First-principles data

BaCdOSe (space group P63mc, No. 186), Cu dopant on a Cd site, 1 out of 8 by DFT-r2SCAN → lattice constant a 4.284 Å, lattice parameter c 12.61 Å, mean dopant–nearest-neighbour distance 1.865 Å, relative variation of the volume per atom -1.554 %
FeB-type ZrGe(110) surface, film 3.4 angstroms in thickness by PET-OMat-S (machine-learned potential) → surface energy σ 1.48 J/m2
TaNbC2 (space group P-1, No. 2), neutral C vacancy (site 3 of 5), supercell size: 32 atoms by DFT-HSE06 → DOS near EF (about ±0.4 eV) 0.300 states/eV per atom
Co7Cu(100) surface (space group Imm2, No. 44), film 3.7 angstroms in thickness by DFT-PBEsol → surface energy σ 2.83 J/m2
Zr4TiNbN6 (space group P3m1, No. 156), neutral N vacancy (site 6 of 6), supercell size: 48 atoms by DFT-r2SCAN → DOS near EF (about ±0.4 eV) 0.365 states/eV per atom
PrCrO4 (space group I41/amd), (100) surface, 3.6 Å film by DFT-r2SCAN → IP 4.58 eV
Al5As2Sb3(010) surface (space group Cm, No. 8), film 6.3 angstroms in thickness by rev-vdW-DF2 (remark: doubtful: it includes the strain energy of another functional's geometry) → surface energy σ 0.75 J/m2
Ba2SrGe6(100) surface (space group Immm, No. 71), film 7.0 angstroms in thickness by PET-OMat-S (machine-learned potential) → surface energy σ 0.54 J/m2
Ta2NbMoS8 (space group Pmm2, No. 25), neutral S vacancy (next to 2 Nb and 1 Ta), supercell size: 24 atoms by r²SCAN+rVV10 → DOS near EF (about ±0.4 eV) 0.390 states/eV per atom
ZrTiCo2Ni12 (space group I4/mmm, No. 139) by BEEF-vdW → net spin moment 0.44 Bohr magnetons per atom
In4AlP4Sb (space group Cm), neutral In vacancy (site 1 of 4), 30-atom cell by DFT-HSE06 (remark: doubtful) → total spin magnetic moment of the cell 1 μB
TaFeGe (space group P63mc, No. 186), Mo dopant on a Ta site, 1 out of 12 by DFT-r2SCAN → energy of substitution 0.81 eV